DFT results

| compound | space group | system | functional | remark | result |
|---|---|---|---|---|---|
| NiZrGeAs | P4/nmm | - | HSE06 | - | electronic density of states near the Fermi level (within about 0.2 eV) 0.422 states/eV per atom |
| orthorhombic CsRbLi₄Sb₂ | Pmm2 | neutral point defect Rbᵢ, 32-atom cell | PBEsol | doubtful | M_tot per cell 0.248 Bohr magnetons; highest spin magnetic moment among all atomic sites 0.007 Bohr magnetons |
| MnPt2Pd6 | C2/m | - | r2SCAN | not the ground state | calculated band-gap energy 0.00 eV |
| orthorhombic Cu₃SbTe₄ | Pmn2₁ | point defect Bi_Sb, 1 in 4 | SCAN+rVV10 | doubtful: it includes the strain energy of another functional's geometry | substitutional energy 0.00 eV |
| triclinic Zr₂TiPd₂Ni₂As₄ | P1 | neutral point defect Niᵢ, 33-atom cell, from the pure elements | HSE06 | doubtful: it includes the strain energy of another functional's geometry | E_f -0.02 eV |
| cubic Mg₆NiO₈ | Fm-3m | neutral point defect Liᵢ, 60-atom cell | HSE06 | - | calculated widest band gap in the vicinity of the Fermi level 2.171 eV; calculated E_LUMO − E_HOMO 2.171 eV; M_tot per cell 1 Bohr magnetons; highest spin magnetic moment among all atomic sites 0.892 Bohr magnetons |
| β-PdCu | - | point defect Pt_Pd, 1 in 16 | HSE06 | - | electronic density of states near the Fermi level (within about 0.4 eV) 0.403 states/eV per atom |
| Cd2HgZn3Se6 | P3m1 | Sb substituting for Cd (site 2 of 2), 25% Sb | PBEsol | doubtful | M_tot per cell 0.280 Bohr magnetons; highest spin magnetic moment among all atomic sites 0.069 Bohr magnetons |
| ullmannite-type IrSbSe | - | - | HSE06 | - | calculated widest band gap in the vicinity of the Fermi level 1.933 eV; calculated E_LUMO − E_HOMO 1.933 eV |
| TiPt3Te8 | P-3m1 | Sb substituting for Pt (site 1 of 2), 1 in 12 | rev-vdW-DF2 | - | electronic density of states near the Fermi level (within about 0.4 eV) 0.506 states/eV per atom |
| monoclinic PdCoSb₄ | P2₁/c | - | GAM | - | ΔEf 0.07 eV per atom |
| hexagonal MoNi₃ | P6₃/mmc | neutral point defect v_Mo, 24-atom cell | MS-PBEl | - | electronic density of states near the Fermi level (within about 0.4 eV) 0.836 states/eV per atom |
| Y3InO | P63/mmc | - | PBEsol | - | electronic density of states near the Fermi level (within about 0.4 eV) 0.821 states/eV per atom |
| orthorhombic ScTe₃ | Cmcm | two-dimensional (2D) nanosheet, 1 layer | PET-OMat-S (machine-learned potential) | doubtful: it includes the strain energy of another functional's geometry | ΔEf -0.70 eV per atom |
| monoclinic In₅Al₃Sb₈ | Cm | neutral point defect v_In (site 4 of 5), 48-atom cell | PBEsol | doubtful | M_tot per cell 0.499 Bohr magnetons; highest spin magnetic moment among all atomic sites 0.043 Bohr magnetons |
| triclinic Na₄NiTeO₆ | P-1 | neutral point defect v_Ni, 48-atom cell, from the pure elements | r2SCAN | - | E_f 3.97 eV |
| tetragonal TiPd(110) surface | P4/mmm | 15.8 Å film | PBEsol | - | vacuum work function 4.21 eV |
| BaLa2FeS5 | I4/mcm | Al substituting for Fe, 1 in 4 | r²SCAN+rVV10 | doubtful: it includes the strain energy of another functional's geometry | substitutional energy -1.55 eV |
| trigonal VW₄CrN₆ | P3m1 | point defect In_Cr, 1 in 4 | PBEsol | - | cell parameter a 2.824 Å; c-axis lattice parameter 16.89 Å; change in cell volume per atom 2.922 % |
| RbCu2I3 | Pnma | - | HSE06 | - | ΔEf -0.87 eV per atom |
| Cu₂TeCl₆ | - | two-dimensional (2D) nanosheet | GAM | - | ionisation energy 6.04 eV |
| hexagonal Mn₂AsSb(11-20) surface | P-6m2 | 5.6 Å film | PBEsol | - | electronic density of states near the Fermi level (within about 0.2 eV) 0.663 states/eV per atom; spin polarization near EF 7.29 %; highest spin magnetic moment among all atomic sites 3.195 Bohr magnetons |
| monoclinic TlCu₃Se₂(110) surface | C2/m | 11.1 Å film | LDA | - | calculated direct band gap 0.834 eV |
| monoclinic TaSn₂SSe₅ | Cm | neutral point defect Liᵢ, 27-atom cell, from the pure elements | rVV10 | - | E_f -1.95 eV |